First-principles data

| formula | symmetry | system | method | remark | lattice heat conductivity for 1 × 10¹⁷ defects per cubic centimetre at 300 K [W/(m K)] | lattice component of the thermal conductivity at 300 K with 1 × 10¹⁸ defects per cm³ [W/(m K)] | κ_ph (T = 300 K, n_def = 1 × 10¹⁹ cm⁻³) [W/(m K)] | lattice thermal conductivity κ_L (300 K, 1e20 defects/cm³) [W/(m K)] |
|---|---|---|---|---|---|---|---|---|
| 3C-SiC | F-43m, cubic | Fe substituting for C (Fe(C)), neutral, Fe relaxed off the site, like an interstitial beside a vacancy | r2SCAN + T-matrix and Boltzmann transport | this method missed its lab check; may not be converged in the phonon mesh | 502 | 481 | 372 | 182 |